DFT results

| compound | case | method | remark | d_F-C [Å] | height h above the top non-H atom of the adsorbate-free slab [Å] |
|---|---|---|---|---|---|
| bare amorphous InGaZnO4 | F atom (in a molecule with no bond to the surface; bonded to C; one of 8 alike) of intact adsorbed octafluorocyclobutane, coverage 0.86 per nm² | r2SCAN+rVV10 | one small patch, and a learned potential made the glass | 1.32 | 1.5 |